PBEsol+SOC run on plutonium in Fddd, no. 70, (001) surface plane, 10.5 Å film finished: γ_surf = 2.49 J m⁻²
DFT-PBEsol run on gadolinium pyrogermanate in C2/m, no. 12, (110) surface plane, 16.6 Å film finished: ionization potential = 6.25 eV
SG4 run on Al₄As₃Sb in Cm, no. 8, sulfur dopant on an arsenic site (site 3 of 4), 1 in 12 finished: substitutional energy = 0.16 eV
DFT-PBEsol run on Mg3NiIn3Ge2 in P-62m finished: elastic constant C33 = 81.08 GPa, elastic constant C44 = 26.52 GPa, Voigt-Reuss-Hill Poisson ratio ν_VRH = 0.361, longitudinal wave speed c_L in a polycrystal = 3.941 km/s, shear sound speed (polycrystalline) = 1.837 km/s, Debye temperature from elastic constants = 228.6 K
PET-MAD-S 1.6 (machine-learned potential) run on PbSnPd₄ in Pmn2₁, no. 31 finished: G_VRH = 21.93 GPa, isotropic Young's modulus in the Voigt–Reuss–Hill (VRH) scheme = 61.67 GPa, frequency of the highest optical mode at Γ in the computed cell = 177.7 cm⁻¹, mixing energy relative to Pd₂Sn and Pd₂Pb in the Pnma structure = 8.059 meV atom⁻¹, Voigt-Reuss-Hill Poisson ratio ν_VRH = 0.406, longitudinal wave speed c_L in a polycrystal = 3.413 km/s
HISS run on MgPb3Se2Te2 in R3m, neutral Pb-on-Te antisite (next to 6 Pb), 32-atom cell finished: computed largest spacing between adjacent energy levels near the Fermi level = 0.294 eV, computed energy of the lowest unoccupied state relative to the highest occupied state = 0.000 eV, net magnetic moment of the simulation cell (spin only) = 2 Bohr magnetons, highest spin magnetic moment among all atomic sites = 0.581 Bohr magnetons
optPBE-vdW run on Pd₇ScGe₂ in I4/mmm, no. 139 finished: density of electronic states g(E) within roughly 0.2 eV on either side of the Fermi level = 0.332 states/eV per atom
r²SCAN+rVV10 run on Cu₈AgPt₃ in Pmmm, no. 47, palladium dopant on a platinum site (next to 12 Cu), 1 in 12 finished: substitutional energy = 0.20 eV
r²SCAN+rVV10 run on Mg5Sc4 in I4/mmm, neutral Mg vacancy (next to 6 Mg and 6 Sc), 27-atom cell (remark: doubtful: the average over energy may be far from the value at the Fermi level itself, and can even change the other way) finished: density of electronic states g(E) within roughly 0.4 eV on either side of the Fermi level = 0.943 states/eV per atom
DFT-r2SCAN run on MnYGe, (001)-oriented slab, about 14 Å thick (on the ordered crystal's own axes), with La for the outermost Y finished: net magnetic moment μ = 0.96 Bohr magnetons per atom
DFT-r2SCAN run on AgNb₂F₁₂ in P1̄, no. 2, ultrathin sheet, 2 layers finished: density of electronic states g(E) within roughly 0.2 eV on either side of the Fermi level = 0.376 states/eV per atom
DFT-r2SCAN run on PdKH in Cmcm, no. 63 finished: electron effective mass m* = 0.51 m0